At the rev-vdW-DF2 level, an ordered monolayer of the phosphonic acid C8H19O3P (R-PO(OH)2 → RPO3H* + ½ H2, R = octyl) on clean palladium (111) surface (3.81 × 10¹⁴ molecules/cm², 1 per cell) (remark: not checked against measurements; r2SCAN+rVV10's magnetism here may be an artefact) shows a Φ_bare of 5.60 eV.
According to LAK on r²SCAN geometries, an O atom (bonded to 2 Ga and 2 Zn; 3.41 Å from the defect) at an O vacancy holding one H (charge -1; as H on metal; the missing O was bonded to 2 Ga and 1 Zn; nearest metals Ga at 1.2 Å, Ga at 1.7 Å, Zn at 2.7 Å, Ga at 3.5 Å and Zn at 3.6 Å) in amorphous ternary oxide containing gallium and zinc in a mole ratio of 1 to 1 (remark: such values missed their lab check; a learned potential made the glass; metals trap two of the electrons) has a ¹⁷O quadrupolar coupling constant C_Q of -2.68 MHz.
At the HSE06 on r²SCAN geometries level, an O atom (bonded to 1 In and 2 Ga; 2.69 Å from the defect) at interstitial H (charge +1; as a hydroxyl; nearest metals Ga at 2.4 Å, In at 2.8 Å, Ga at 2.8 Å, Ga at 3.0 Å and In at 3.1 Å) in amorphous In-Ga-Zn oxide (In:Ga:Zn = 1:4:1) (remark: such values missed their lab check; a learned potential made the glass) shows a ¹⁷O quadrupolar coupling constant C_Q of -4.63 MHz.
At the r²SCAN level, Ru substituting for Ni at the coincidence interface of NiAl(110) with O-terminated α-quartz SiO2(0001) (substituting for Ni 1.5 Å from the interface plane, one solute atom per 1.74 nm², matched at 15:8 surface cells, rotated by 30°, SiO2 strained by 2.9% and 0.8%) (remark: not checked against measurements; an idealized interface, with no sites tried inside the SiO2; the partner has distorted) shows a ΔE_seg from a substitutional site in bulk NiAl (negative = attractive) of -0.35 eV.